Computed values

* TaSiC2 (P3m1): DFT-PBEsol mass per unit volume 7.936 g/cm3, mean distance to the closest neighbouring atom 1.955 angstrom, length of lattice vector a 3.196 angstrom, lattice parameter c 5.514 angstrom, mean distance d_avg of the 4 nearest atoms from the Ta site 2.075 angstrom
* h-BN: GFN1-xTB (tight binding) calculated band gap 3.35 eV [experimental value: band gap 6.4 eV (hexagonal, approximate)]
* ZrSi2O6 (C222): PET-MAD-S 1.6 (machine-learned potential) cell volume per atom 17.0 Å3/atom
* Hf3TiO8 (Amm2): SevenNet-0 (machine-learned potential) cell volume per atom 11.0 Å3/atom
* ScAlN2 (#123): DFT-PBE mass per unit volume 4.066 g/cm3, mean distance to the closest neighbouring atom 2.166 angstrom, length of lattice vector a 3.063 angstrom, lattice parameter c 4.351 angstrom, mean distance d_avg of the 6 nearest atoms from the Al site 2.169 angstrom
* GeSiO4 (#5), (001) biaxial strain, ε = -0.75%: DFT-PBEsol longest Ge–X distance (X = first-shell neighbor) 1.773 angstrom, lattice strain perpendicular to the (001) planes 0.253 %
* HfZrO4 (P-4m2), at 2 GPa: HSE06@PBE calculated minimum direct band gap 6.361 eV
* TiVSi2 (#47), +1.2% shear, axes [100] and [010]: DFT (r2SCAN) mean density of states in a window of roughly ±0.2 eV centred on E_F 0.645 states/eV per atom, avg. Fermi velocity v_F 4.142 10⁵ m/s, strain-induced change in total energy 1.047 meV per atom, shear stress 2.077 GPa